Computed values

## C14H14Cl2FeN3O3 in P-1, no. 2
r2SCAN+rVV10 results
number of 2p electrons per carbon atom in filled states: 2.7
mean energy of the filled carbon 2p states measured from the valence band edge: -5.03 eV
number of 2p electrons per oxygen atom in filled states: 4.7
mean energy of the filled oxygen 2p states measured from the valence band edge: -3.55 eV
number of 3p electrons per chlorine atom in filled states: 5.6
mean energy of the filled chlorine 3p states measured from the valence band edge: -1.64 eV

## CaInVCl6 in P312
r2SCAN+U+rVV10 results
number of 5s electrons per indium atom in filled states: 1.9
mean energy of the filled indium 5s states measured from the valence band edge: -1.94 eV
number of 5p electrons per indium atom in filled states: 0.7
number of 3d electrons per vanadium atom in filled states: 3.4
mean energy of the filled vanadium 3d states measured from the valence band edge: -2.57 eV
number of 3p electrons per chlorine atom in filled states: 5.6

## YTaSi in P4/nmm, no. 129
r²SCAN results
number of 4d electrons per yttrium atom in filled states: 2.1
occupied Y 4d band center relative to the Fermi level: -1.89 eV
number of 5d electrons per tantalum atom in filled states: 4.1
occupied Ta 5d band center relative to the Fermi level: -2.04 eV
number of 3p electrons per silicon atom in filled states: 3.1
occupied Si 3p band center relative to the Fermi level: -2.67 eV

## CaLaPdGe2 in C2/m, no. 12
r²SCAN results
number of 5d electrons per lanthanum atom in filled states: 2.1
occupied La 5d band center relative to the Fermi level: -2.25 eV
number of 4f electrons per lanthanum atom in filled states: 0.2
occupied La 4f band center relative to the Fermi level: -1.63 eV
number of 4d electrons per palladium atom in filled states: 9.3
occupied Pd 4d band center relative to the Fermi level: -3.17 eV

## Cr3TeI7 in P3m1, no. 156
r2SCAN+U+rVV10 results
number of 3d electrons per chromium atom in filled states: 4.7
mean energy of the filled chromium 3d states measured from the valence band edge: -2.46 eV
number of 5s electrons per tellurium atom in filled states: 1.9
mean energy of the filled tellurium 5s states measured from the valence band edge: -10.47 eV
number of 5p electrons per tellurium atom in filled states: 4.3
mean energy of the filled tellurium 5p states measured from the valence band edge: -1.94 eV

## BiRh(SeO3)3 in P212121, no. 19
r²SCAN results
number of 6s electrons per bismuth atom in filled states: 1.8
mean energy of the filled bismuth 6s states measured from the valence band edge: -9.28 eV
number of 6p electrons per bismuth atom in filled states: 1.2
mean energy of the filled bismuth 6p states measured from the valence band edge: -4.80 eV
number of 4d electrons per rhodium atom in filled states: 7.2
mean energy of the filled rhodium 4d states measured from the valence band edge: -2.03 eV

## RbTlHfBr6 in P-31c, no. 163
r2SCAN+rVV10 results
number of 4p electrons per rubidium atom in filled states: 6.0
mean energy of the filled rubidium 4p states measured from the valence band edge: -9.35 eV
number of 6s electrons per thallium atom in filled states: 2.0
mean energy of the filled thallium 6s states measured from the valence band edge: -3.02 eV
number of 6p electrons per thallium atom in filled states: 0.8
number of 5d electrons per hafnium atom in filled states: 2.5

## KTiBr3 in P1, no. 1
r2SCAN+U+rVV10 results
number of 3p electrons per potassium atom in filled states: 6.0
mean energy of the filled potassium 3p states measured from the valence band edge: -14.28 eV
number of 3d electrons per titanium atom in filled states: 2.7
mean energy of the filled titanium 3d states measured from the valence band edge: -1.32 eV
number of 4p electrons per bromine atom in filled states: 5.6
mean energy of the filled bromine 4p states measured from the valence band edge: -3.60 eV

## ZnSnF6 in R-3, no. 148
r²SCAN results
number of 3d electrons per zinc atom in filled states: 10
mean energy of the filled zinc 3d states measured from the valence band edge: -2.20 eV
number of 5s electrons per tin atom in filled states: 0.5
mean energy of the filled tin 5s states measured from the valence band edge: -6.22 eV
number of 5p electrons per tin atom in filled states: 0.6
mean energy of the filled tin 5p states measured from the valence band edge: -3.59 eV

## LuPdGe in Imm2, no. 44
r²SCAN results
number of 5d electrons per lutetium atom in filled states: 2.1
occupied Lu 5d band center relative to the Fermi level: -3.03 eV
number of 4f electrons per lutetium atom in filled states: 14
occupied Lu 4f band center relative to the Fermi level: -5.18 eV
number of 4d electrons per palladium atom in filled states: 9.2
occupied Pd 4d band center relative to the Fermi level: -3.71 eV

## C16H12BrClO2S in P-1, no. 2
r2SCAN+rVV10 results
number of 3p electrons per sulfur atom in filled states: 2.7
mean energy of the filled sulfur 3p states measured from the valence band edge: -5.01 eV
number of 4p electrons per bromine atom in filled states: 5.0
mean energy of the filled bromine 4p states measured from the valence band edge: -2.32 eV
number of 3p electrons per chlorine atom in filled states: 5.1
mean energy of the filled chlorine 3p states measured from the valence band edge: -3.20 eV

## Rb5Cd2Tl11 in Amm2, no. 38
r²SCAN results
number of 6p electrons per thallium atom in filled states: 1.9
occupied Tl 6p band center relative to the Fermi level: -2.36 eV

## emplectite BiCuS2
r2SCAN+rVV10 results
number of 6s electrons per bismuth atom in filled states: 1.9
mean energy of the filled bismuth 6s states measured from the valence band edge: -10.98 eV
number of 6p electrons per bismuth atom in filled states: 2.3
number of 3d electrons per copper atom in filled states: 9.7
mean energy of the filled copper 3d states measured from the valence band edge: -1.98 eV
number of 3p electrons per sulfur atom in filled states: 4.7

## MnFeAl in I4mm
r²SCAN results
number of 3d electrons per manganese atom in filled states: 5.7
occupied Mn 3d band center relative to the Fermi level: -2.41 eV
number of 3d electrons per iron atom in filled states: 6.8
occupied Fe 3d band center relative to the Fermi level: -2.43 eV
number of 3p electrons per aluminum atom in filled states: 2.6
occupied Al 3p band center relative to the Fermi level: -3.65 eV

## BaSrMgRh in R3m, no. 160
r2SCAN+rVV10 results
number of 5p electrons per barium atom in filled states: 6.0
occupied Ba 5p band center relative to the Fermi level: -14.12 eV
number of 4d electrons per rhodium atom in filled states: 9.1
occupied Rh 4d band center relative to the Fermi level: -1.76 eV

## Cs3AmSb2O6 in P-3m1, no. 164
r²SCAN results
number of 5s electrons per antimony atom in filled states: 1.3
mean energy of the filled antimony 5s states measured from the valence band edge: -7.86 eV
number of 5p electrons per antimony atom in filled states: 1.8
mean energy of the filled antimony 5p states measured from the valence band edge: -4.36 eV
number of 2p electrons per oxygen atom in filled states: 5.0
mean energy of the filled oxygen 2p states measured from the valence band edge: -3.43 eV

## BaNi6As2 in P4/mmm, no. 123
r²SCAN results
number of 4p electrons per arsenic atom in filled states: 4.1
occupied As 4p band center relative to the Fermi level: -3.85 eV

## SmNiGe in Pnma, no. 62
r²SCAN results
number of 5d electrons per samarium atom in filled states: 2.3
occupied Sm 5d band center relative to the Fermi level: -2.46 eV
number of 3d electrons per nickel atom in filled states: 8.8
occupied Ni 3d band center relative to the Fermi level: -1.71 eV
number of 4s electrons per germanium atom in filled states: 1.4
occupied Ge 4s band center relative to the Fermi level: -8.72 eV

## Sc6Co2Bi in Immm
r²SCAN results
number of 3d electrons per scandium atom in filled states: 1.9
occupied Sc 3d band center relative to the Fermi level: -1.57 eV
number of 3d electrons per cobalt atom in filled states: 8.0
occupied Co 3d band center relative to the Fermi level: -1.88 eV
number of 6s electrons per bismuth atom in filled states: 1.7
occupied Bi 6s band center relative to the Fermi level: -11.92 eV

## Ca4AlN in Cmcm
r2SCAN+rVV10 results
number of 3p electrons per aluminum atom in filled states: 3.6
occupied Al 3p band center relative to the Fermi level: -0.84 eV
number of 2p electrons per nitrogen atom in filled states: 4.9
occupied N 2p band center relative to the Fermi level: -2.31 eV

## C14H12F2O8Zn in C2/c
r2SCAN+rVV10 results
number of 2p electrons per oxygen atom in filled states: 4.8
mean energy of the filled oxygen 2p states measured from the valence band edge: -4.53 eV
number of 2p electrons per fluorine atom in filled states: 5.3
mean energy of the filled fluorine 2p states measured from the valence band edge: -5.81 eV

## C5H9NOS in P21/c, no. 14
r2SCAN+rVV10 results
number of 2p electrons per nitrogen atom in filled states: 3.8
mean energy of the filled nitrogen 2p states measured from the valence band edge: -5.77 eV
number of 3p electrons per sulfur atom in filled states: 4.4
mean energy of the filled sulfur 3p states measured from the valence band edge: -1.05 eV

## Li2TlMnCl6 in P-1, no. 2
r2SCAN+U+rVV10 results
number of 6s electrons per thallium atom in filled states: 1.9
mean energy of the filled thallium 6s states measured from the valence band edge: -3.40 eV
number of 6p electrons per thallium atom in filled states: 0.7
number of 3d electrons per manganese atom in filled states: 5.1
mean energy of the filled manganese 3d states measured from the valence band edge: -4.16 eV
number of 3p electrons per chlorine atom in filled states: 5.6

## AgZr2TeO8 in C2/m, no. 12
r²SCAN results
number of 4d electrons per silver atom in filled states: 9.4
mean energy of the filled silver 4d states measured from the valence band edge: -3.00 eV
number of 4d electrons per zirconium atom in filled states: 1.7
mean energy of the filled zirconium 4d states measured from the valence band edge: -4.05 eV
number of 5s electrons per tellurium atom in filled states: 0.6
mean energy of the filled tellurium 5s states measured from the valence band edge: -10.27 eV